Calculated properties

r²SCAN predicts that Pd7Al12 (No. 6) has an atomic volume of 16.4 A^3/atom. r²SCAN predicts that NaLiSrRuSi (P4/nmm) has an atomic volume of 26.7 A^3/atom. r²SCAN predicts that Zr3Pb2N2 (R-3m) has an atomic volume of 19.0 A^3/atom. r²SCAN predicts that MnAuTe4 (P21/c) has an atomic volume of 27.5 A^3/atom.